Computed values

cadmium metavanadate (No. 12)
functional: DFT-r2SCAN
E_form: -2.30 eV per atom

Li4Sr3Sn2N6 (C2/m)
functional: DFT-r2SCAN
E_form: -0.56 eV per atom

Cs2VI2Br4 (I4/mmm)
functional: r²SCAN+U+rVV10
E_form: -1.31 eV per atom

CsEuS2 (R-3m)
functional: r²SCAN+rVV10
E_form: -1.86 eV per atom

Al3Ca2Zn5 (No. 72)
functional: DFT-r2SCAN
E_form: -0.27 eV per atom

Mg2Rh2Si (P4/mbm)
functional: DFT-r2SCAN
E_form: -0.69 eV per atom

NiAs-type iron mononitride
functional: DFT-r2SCAN
E_form: 0.02 eV per atom

Cu3FeO6 (No. 65)
functional: r²SCAN+U
E_form: -0.88 eV per atom

LiMnSb (No. 129)
functional: DFT-r2SCAN
E_form: -0.50 eV per atom

Dy3Rb4ScSe8 (No. 166)
functional: r²SCAN+rVV10
E_form: -1.99 eV per atom

CaInNi2 (No. 51)
functional: DFT-r2SCAN
E_form: -0.29 eV per atom

AsMnZr (No. 139)
functional: DFT-r2SCAN
E_form: -0.86 eV per atom

IrLaNi2 (No. 160)
functional: DFT-r2SCAN
E_form: -0.38 eV per atom

GaGe2Sr8 (No. 12)
functional: DFT-r2SCAN
E_form: -0.37 eV per atom

Nb6Mo5Fe (Immm)
functional: DFT-r2SCAN
E_form: -0.08 eV per atom

YIr2P2 (P4/nmm)
functional: DFT-r2SCAN
E_form: -1.10 eV per atom

CoLa2Rh (No. 38)
functional: DFT-r2SCAN
E_form: -0.33 eV per atom

C7H17NO2Si (P21)
functional: r²SCAN+rVV10
E_form: -0.35 eV per atom

Br10NaPu4 (No. 87)
functional: r²SCAN+U
E_form: -1.94 eV per atom

Sc2Co3Ir (R-3m)
functional: DFT-r2SCAN
E_form: -0.49 eV per atom

C2GeInMn4 (No. 187)
functional: DFT-r2SCAN
E_form: -0.06 eV per atom

CuTeTl (No. 187)
functional: r²SCAN+rVV10
E_form: -0.17 eV per atom

Cs2Se4TiZn (No. 70)
functional: r²SCAN+rVV10
E_form: -1.36 eV per atom

ClPr3S8Si2 (No. 15)
functional: DFT-r2SCAN
E_form: -1.77 eV per atom

SrCaCdP2 (Cmc21)
functional: r²SCAN+rVV10
E_form: -1.12 eV per atom

Cr4Cu3O12 (No. 204)
functional: r²SCAN+U
E_form: -1.49 eV per atom

Ag8In4Sr (No. 139)
functional: DFT-r2SCAN
E_form: -0.11 eV per atom

CsI6LaMg (No. 149)
functional: r²SCAN+rVV10
E_form: -1.53 eV per atom

Cs2Li2CeS4 (C2/m)
functional: r²SCAN+rVV10
E_form: -1.75 eV per atom

Ga3IrY (No. 221)
functional: DFT-r2SCAN
E_form: -0.74 eV per atom

C32H30Cl2N6Pd (No. 5)
functional: r²SCAN+rVV10
E_form: -0.01 eV per atom

Li4FeHfO6 (C2)
functional: r²SCAN+U
E_form: -2.43 eV per atom